Computed values

r2SCAN meta-GGA run on orthorhombic nickel monosilicide (#62) finished: occupied Ni d-state mismatch relative to palladium = 0.73 eV
r2SCAN meta-GGA run on Ni₂ScSi₂ (#139) finished: occupied Ni d-state mismatch relative to palladium = 0.39 eV
r2SCAN meta-GGA run on Ni₂TaSi₂ (#139) finished: occupied Ni d-state mismatch relative to palladium = 0.25 eV
r2SCAN meta-GGA run on L21 Ni₂MgSb finished: occupied Ni d-state mismatch relative to palladium = 0.82 eV
r2SCAN+rVV10 run on Ni₂YB₂ (#15) finished: occupied Ni d-state mismatch relative to palladium = 0.50 eV